1. MgCdZn3Te5 [No. 8], (010)-oriented surface, 8.8 Å film: HSE06 γ_surf 0.26 J/m^2